Relaxed structures from a DFT study of perovskite BaZrO3 with 1 Al for Zr and 1 Nb for Zr in 8 formula units; lowest arrangement found, stress-free

They can include metastable forms, forms that only their symmetry keeps from distorting, and reference structures, such as a clean host or a free molecule. Many lattices were held, and may come from another functional. Learned potentials proposed many of the starting structures, and made any amorphous part.

A crystal, started in the perovskite structure (AlBa8NbZr6O24), loosely relaxed in PBEsol with the lattice free:
{"group": "Pm", "cell": {"a": 8.238, "b": 8.267, "c": 8.303, "beta": 90.02}, "sites": [["Al", "1b", 0.2497, 0.5, 0.7617], ["Ba", "2c", 0.0041, 0.2546, 0.9931], ["Ba", "2c", 0.005, 0.2564, 0.507], ["Ba", "2c", 0.494, 0.2562, 0.506], ["Ba", "2c", 0.4964, 0.255, 0.9922], ["Nb", "1b", 0.2499, 0.5, 0.2484], ["O", "1a", 0.0009, 0, 0.7716], ["O", "1a", 0.0019, 0, 0.2233], ["O", "1a", 0.2274, 0, 0.498], ["O", "1a", 0.2732, 0, 0.9986], ["O", "1a", 0.4983, 0, 0.2738], ["O", "1a", 0.4992, 0, 0.7244], ["O", "1a", 0.7257, 0, 0.9981], ["O", "1a", 0.7761, 0, 0.4991], ["O", "1b", 0.0076, 0.5, 0.2507], ["O", "1b", 0.0112, 0.5, 0.7446], ["O", "1b", 0.2454, 0.5, 0.001], ["O", "1b", 0.2546, 0.5, 0.4837], ["O", "1b", 0.4887, 0.5, 0.7532], ["O", "1b", 0.4923, 0.5, 0.24], ["O", "1b", 0.7444, 0.5, 0.4981], ["O", "1b", 0.7554, 0.5, 0.9985], ["O", "2c", 0.25, 0.2606, 0.749], ["O", "2c", 0.25, 0.2576, 0.2454], ["O", "2c", 0.7498, 0.2508, 0.7479], ["O", "2c", 0.75, 0.2517, 0.2484], ["Zr", "1a", 0.25, 0, 0.2483], ["Zr", "1a", 0.25, 0, 0.749], ["Zr", "1a", 0.75, 0, 0.7485], ["Zr", "1a", 0.7501, 0, 0.2494], ["Zr", "1b", 0.7498, 0.5, 0.7489], ["Zr", "1b", 0.7499, 0.5, 0.2484]]}

A crystal, started in the perovskite structure (AlBa8NbZr6O24), loosely relaxed in PBEsol with the lattice free:
{"group": "P4/m", "cell": {"a": 8.252, "c": 8.281}, "sites": [["Al", "1a", 0, 0, 0], ["Ba", "8l", 0.2419, 0.7572, 0.2439], ["Nb", "1c", 0.5, 0.5, 0], ["O", "2g", 0, 0, 0.2419], ["O", "2h", 0.5, 0.5, 0.2402], ["O", "4i", 0, 0.5, 0.2486], ["O", "4j", 0.004, 0.756, 0], ["O", "4j", 0.2579, 0.495, 0], ["O", "4k", 0.0253, 0.2498, 0.5], ["O", "4k", 0.2507, 0.5271, 0.5], ["Zr", "1b", 0, 0, 0.5], ["Zr", "1d", 0.5, 0.5, 0.5], ["Zr", "2e", 0, 0.5, 0], ["Zr", "2f", 0, 0.5, 0.5]]}

A crystal, started in the perovskite structure (AlBa8NbZr6O24), relaxed in PBEsol with the lattice free:
{"group": "Pm-3m", "cell": {"a": 8.266}, "sites": [["Al", "1a", 0, 0, 0], ["Ba", "8g", 0.2422, 0.2422, 0.2422], ["Nb", "1b", 0.5, 0.5, 0.5], ["O", "6e", 0, 0, 0.2426], ["O", "6f", 0.2579, 0.5, 0.5], ["O", "12h", 0, 0.2507, 0.5], ["Zr", "3c", 0, 0.5, 0.5], ["Zr", "3d", 0, 0, 0.5]]}

A crystal, started in the perovskite structure (AlBa8NbZr6O24), relaxed in r2SCAN+rVV10 with the lattice free:
{"group": "Pm-3m", "cell": {"a": 8.289}, "sites": [["Al", "1a", 0, 0, 0], ["Ba", "8g", 0.2423, 0.2423, 0.2423], ["Nb", "1b", 0.5, 0.5, 0.5], ["O", "6e", 0, 0, 0.2421], ["O", "6f", 0.2582, 0.5, 0.5], ["O", "12h", 0, 0.2508, 0.5], ["Zr", "3c", 0, 0.5, 0.5], ["Zr", "3d", 0, 0, 0.5]]}

A crystal, started in the perovskite structure (AlBa8NbZr6O24), relaxed in LDA with the lattice free:
{"group": "P4/m", "cell": {"a": 8.198, "c": 8.21}, "sites": [["Al", "1d", 0.5, 0.5, 0.5], ["Ba", "8l", 0.2577, 0.7423, 0.2581], ["Nb", "1a", 0, 0, 0], ["O", "2g", 0, 0, 0.2422], ["O", "2h", 0.5, 0.5, 0.2576], ["O", "4i", 0, 0.5, 0.2493], ["O", "4j", 0.0153, 0.7578, 0], ["O", "4j", 0.2493, 0.4842, 0], ["O", "4k", 0.0053, 0.2493, 0.5], ["O", "4k", 0.2578, 0.5037, 0.5], ["Zr", "1b", 0, 0, 0.5], ["Zr", "1c", 0.5, 0.5, 0], ["Zr", "2e", 0, 0.5, 0], ["Zr", "2f", 0, 0.5, 0.5]]}
